Calculated properties

vdW-DF-C09 predicts that ScIn3Al4N8 (space group #156) has a computed widest gap near the Fermi level of 0.909 eV and a computed gap between filled and empty levels of 0.909 eV.
AM05 predicts that Mg2Ga2AlVS6Se2 (space group Cm) has a largest spin moment on one atom of 1.701 μB.
DFT-r2SCAN predicts that YErNi6Si4 (space group #191) (remark: not the ground state; doubtful) has an energy of mixing from YNi3Si2 and ErNi3Si2 in the P6/mmm structure of 0.529 meV/atom.
DFT-r2SCAN predicts that the point defect Ge(Pd)^{0} (site 2 of 4) in Zr2Pd9Ge (space group #123) (24-atom simulation cell) has a density of states within about 0.4 eV of the Fermi level of 0.486 states/eV per atom.
mBEEF gives the point defect Si(Ti) in n = 2 Ruddlesden–Popper Sr3Ti2O7 (1/8 substitution) (remark: doubtful: it includes the strain energy of another functional's geometry) a substitution energy of 2.15 eV.
vdW-DF-cx predicts that Bi2Te3SeCl8 (space group #1) has a mean electron effective mass of 1.67 m_e.
DFT-PBEsol predicts that the ordered ZnSe0.6Te0.4 (11-20) surface (space group #160) (4.1 Å thick layer) has an ionization energy of 5.60 eV.
DFT (LDA) gives the point defect Va(Si)^{0} (site 1 of 7) in Si7Ge2Sn5 (space group #8) (42-atom simulation cell) a computed gap between filled and empty levels of 0.000 eV.
DFT-r2SCAN gives the (110) surface of MgYPt2 (space group P4/mmm) (4.9 Å film) a density of states within about 0.2 eV of the Fermi level of 0.496 states/eV per atom.
DFT-r2SCAN gives CaZnTa2N2O4 (space group I-42m) an energy of mixing from CaTaNO2 and ZnTaNO2 in the I4/mcm structure of -3.578 meV/atom.
vdW-DF3-opt2 gives Sn2Si5C4Ge3 (space group #8) a density of states within about 0.4 eV of the Fermi level of 0.156 states/eV per atom.
HISS predicts that the point defect Bi(Ge) (8-fold site) in La2ScRh4Ge3 (space group #21) (1/9 substitution) has a density of states within about 0.4 eV of the Fermi level of 0.388 states/eV per atom.
DFT-PBEsol gives the point defect Va(Sr)^{0} (16-fold site) in SrZnGa (space group #44) (24-atom simulation cell) a density of states within about 0.4 eV of the Fermi level of 0.456 states/eV per atom.
DFT-HSE06 gives Bi substituting for Cd (site 3 of 3) in MgCd5Te6 (space group P2) (1 in 10) (remark: doubtful) a net spin moment of the cell of 0.250 μB and a largest spin moment on one atom of 0.065 μB.
EV93 gives the CsCNSe (010) surface (space group #62) (6.3 Å thick layer) an electron affinity of 1.43 eV.
DFT-PBEsol predicts that Ga4BAs4Sb (space group R3m) has a computed band gap of 0.00 eV.
DFT-r2SCAN predicts that NaSr2LaS4 (space group #10) has a computed widest gap near the Fermi level of 2.140 eV and a computed gap between filled and empty levels of 2.140 eV.
PBEsol+DMFT gives Mn2CoAl (space group #216) a largest lasting moment of a d shell in the paramagnet of 3.173 μB and a largest instantaneous moment of a d shell of 3.426 μB.
DFT-HSE06 predicts that a neutral Se-on-S antisite (site 1 of 5) in CdZn5S5Se (space group Cm) (36-atom cell) has a computed widest gap near the Fermi level of 2.484 eV and a computed gap between filled and empty levels of 2.484 eV.
DFT-PBEsol gives the point defect Va(Ni)^{0} in SrNi2V2O8 (space group #148) (52-atom simulation cell) a computed widest gap near the Fermi level of 0.505 eV and a computed gap between filled and empty levels of 0.000 eV.
DFT-HSE06 gives the CsGdTe4 (100) surface (space group #125) (10.2 Å thick layer) a net magnetic moment of 1.17 μB/atom.
r²SCAN-L gives the point defect Au(Si) in BaSi2 (space group #191) (1/24 substitution) (remark: doubtful: it includes the strain energy of another functional's geometry) a substitution energy of -1.52 eV.
MS0 predicts that the point defect Ga(Zn) in Ag3ZnIn3 (space group #194) (1/4 substitution) has a density of states within about 0.4 eV of the Fermi level of 0.323 states/eV per atom.
DFT-HSE06 gives a neutral Cd vacancy in SrPbCdO2Cl2 (space group Cm) (28-atom cell, from the pure elements) (remark: doubtful: it includes the strain energy of another functional's geometry) a formation energy of 4.64 eV.